[DFT-LDA] rutile TiO2 with 2 Al_Ti and 1 V_O per 16-f.u. cell, lowest-energy configuration found, (110) film under +2% biaxial strain, space group Cm, ideal rutile axes with a ≤ b, single domain at 0 K and constant strain (remark: the same calculation in r2SCAN+rVV10 missed its lab check; the rutile cell can't hold a distortion that may lower it; for one orientation of the dopants; the cell is polar, so this may be a frozen ferroelectric's response; r2SCAN+rVV10 missed a lab check of how strain shifts anatase's soft mode; undoped rutile TiO2 comes out much too soft): out-of-plane ΔP at 1 MV/cm (softer polarity) = 4.17 μC cm⁻², energy stored per unit volume at a through-thickness field of 1 MV/cm of the softer polarity = 2.07 J/cm³
[GGA-PBEsol] MgO in the rock-salt structure with Be occupying 2 of the 16 Mg sites in the cell, one quasi-random cell, (001) film at +2% biaxial strain, space group P1, pseudocubic axes a ≤ b, single domain at 0 K and fixed strain (remark: not checked against measurements; r2SCAN+rVV10 missed a lab check of how strain shifts anatase's soft mode; r2SCAN+rVV10 misses the rise in permittivity seen in real (Be,Mg)O films): out-of-plane ΔP at 1 MV/cm (softer polarity) = 0.70 μC cm⁻², energy stored per unit volume at a through-thickness field of 1 MV/cm of the softer polarity = 0.35 J/cm³
[GGA-PBEsol] rutile TiO2 with 2 Al_Ti and 1 V_O per 8-f.u. cell, lowest-energy configuration found, (001) film under +1% biaxial strain, space group Cm, ideal rutile axes with a ≤ b, single domain at 0 K and constant strain (remark: the same calculation in r2SCAN+rVV10 missed its lab check; r2SCAN+rVV10 missed a lab check of how strain shifts anatase's soft mode; undoped rutile TiO2 comes out much too soft): out-of-plane ΔP at 1 MV/cm (softer polarity) = 7.44 μC cm⁻², energy stored per unit volume at a through-thickness field of 1 MV/cm of the softer polarity = 3.70 J/cm³